Calculated properties

## NaAuSe (Pmma)
r²SCAN+rVV10 results
E_f: -0.6 eV/atom

## hexagonal PbRb2F6 (P63mc)
r²SCAN results
E_f: -2.6 eV/atom

## trigonal W2AlRbO8 (P-3m1)
r²SCAN results
E_f: -2.6 eV/atom

## LiAlO2 (P41212)
r²SCAN+rVV10 results
E_f: -3.0 eV/atom
measured: formation enthalpy -1188.7 kJ/mol (γ, 298.15 K, solution calorimetry)

## K2NiPt2Te4 (Fmmm)
r²SCAN+rVV10 results
E_f: -0.6 eV/atom

## ZnAlSbTe (Cm)
r²SCAN results
E_f: -0.4 eV/atom

## monoclinic Zn2P2Se6 (C2/m)
HSE06+D3 results
E_f: -0.4 eV/atom

## arsenopyrite-type RuSbTe
r²SCAN results
E_f: -0.4 eV/atom

## TlBH4 (P4/nmm)
r²SCAN results
E_f: -0.1 eV/atom

## trigonal SnB2O3F2 (P3)
r²SCAN+rVV10 results
E_f: -2.5 eV/atom

## orthorhombic RaTeI (Pma2)
r²SCAN+rVV10 results
E_f: -1.7 eV/atom

## rhombohedral TlCsH (R-3m)
r²SCAN results
E_f: -0.2 eV/atom

## Ca2SiS4 (Pnma)
GGA-PBEsol results
E_f: -1.6 eV/atom

## rhombohedral GaPbBr3 (R3c)
r²SCAN results
E_f: -0.8 eV/atom

## trigonal ZnBaO2 (P3221)
r²SCAN+rVV10 results
E_f: -2.3 eV/atom

## tetragonal CeNaBr5 (I-4)
r²SCAN+rVV10 results
E_f: -1.7 eV/atom

## Li2ZnS2 (P-4m2)
r²SCAN+rVV10 results
E_f: -1.2 eV/atom

## rhombohedral Ti2AcLiO6 (R3)
r²SCAN results
E_f: -3.3 eV/atom

## BaScO2F (P4/mmm)
HSE06+D3 results
E_f: -3.7 eV/atom

## tetragonal TlLiTe (P4/nmm)
r²SCAN+rVV10 results
E_f: -0.7 eV/atom

## orthorhombic InFeNa2O4 (Pmm2)
r²SCAN results
E_f: -1.7 eV/atom

## LaCrF6 (R-3)
r²SCAN+U results
E_f: -3.7 eV/atom

## ZnIn2S4 (P3m1)
r²SCAN+rVV10 results
E_f: -0.8 eV/atom

## orthorhombic Pd3Cs2S4 (Fmmm)
r²SCAN results
E_f: -0.9 eV/atom